hydroxyl-terminated wurtzite ZnO(0001) with bridging OH at a surface density of 5.6 nm⁻², Zn atom (in C2H5OZn; bonded to O, and to 2 O of the surface) of the adsorbed product of the step O-ZnEt* + H2O2 → O-Zn(OEt)* + H2O (earlier: ZnEt2 binds at O-H and loses Et as C2H6), coverage = 0.92/nm2 by HSE06 ΔSCF on r2SCAN+rVV10 geometries (remark: its lab check passed, but had no case like this; the slab has an unscreened polarization field; the slab's own field lowers the top's lines by roughly 0.2 eV against the substrate's; the product may have lower forms) => core-level Zn 2p3/2 binding-energy shift (relative to the substrate's own line) 0.48 eV